First-principles data

Ti8CN7 (Cmmm), (001) in-plane biaxial strain of +1% by r²SCAN → unit cell dimension a 6.070 Å, unit-cell edge length b 12.15 Å, unit cell dimension c 4.232 Å, ρ_calc 5.247 g/cm^3, mean nearest-neighbor separation 2.116 Å, shortest Ti–X distance (X in the first shell) 2.116 Å